- non-crystalline InGaZnO4, O atom (bonded to 4 Zn; 2.61 Å from the defect) at an O vacancy holding one H (charge -1; as H on metal; the missing O was bonded to 1 In, 1 Ga and 2 Zn; nearest metals Ga at 1.7 Å, Zn at 2.0 Å, Zn at 2.4 Å, In at 3.1 Å and Ga at 3.2 Å): r2SCAN (remark: not checked against measurements; a learned potential made the glass; it may ionize in a larger cell; metals trap two of the electrons, and in HSE06 such forms are almost never as stable as charge +1; without the cell's charged background, about 0.2 eV higher per unit of positive charge; with the core hole its sign may differ) initial-state contribution to the O 1s binding energy shift from the average over O atoms in the defect-free film 0.13 eV, initial-state chemical shift of the O 1s XPS binding energy from the same atom's defect-free value 0.02 eV